Computed values

We ran HSE06 on BaBe2P2 (barium beryllium phosphide) [I4/mmm] and found that its calculated electronic band gap is 0.83 eV. When Sr2PbO4-type manganese orthogermanate is calculated with r2SCAN+U, the calculated electronic band gap is 1.50 eV. We ran r2SCAN+U+rVV10 on K3CoI5 (potassium cobalt iodide) [Pnma] and found that its calculated electronic band gap is 2.44 eV. We ran r2SCAN on the Ta-Ru-Be compound TaRuBe4 [F-43m] and found that its calculated electronic band gap is 0.00 eV. When ordered GeTe0.75S0.25 [P2/c] is calculated with r2SCAN+rVV10, the calculated electronic band gap is 0.40 eV. When Fe2Al4O9 [P-3c1] is calculated with HSE06, the calculated electronic band gap is 3.88 eV. When PdThSe2 [P3m1] is calculated with HSE06, the calculated electronic band gap is 1.56 eV. When In2Te2S [R3m] is calculated with HSE06, the calculated electronic band gap is 1.34 eV. When MgGaF5 (magnesium gallium fluoride) [C2221] is calculated with HSE06, the calculated electronic band gap is 8.41 eV. We ran HSE06+D3 on C22H4O2F8 [P-1] and found that its calculated electronic band gap is 2.77 eV. We ran HSE06 on barium selenate (BaSeO4) [Pnma] and found that its calculated electronic band gap is 6.16 eV. We ran r2SCAN on Ba6Sc2Ga4O15 (barium scandium gallium oxide) [P2/c] and found that its calculated electronic band gap is 4.14 eV.